DFT results

Calculations on Sr$_{2}$Ca$_{4}$In$_{3}$N$_{3}$ (Cmcm) with r²SCAN+rVV10 yield an atomic volume of 23.2 Å3/atom.
Calculations on BaZn$_{2}$Cl$_{6}$ (P2) with r²SCAN+rVV10 yield an atomic volume of 27.1 Å3/atom.
With DFT-r2SCAN, we obtain for ScMgCu$_{4}$ (F$\bar{4}$3m) an atomic volume of 14.3 Å3/atom.
With rev-vdW-DF2, we obtain for Cs11Hg4Te4F11 (R3m) an atomic volume of 29.9 Å3/atom.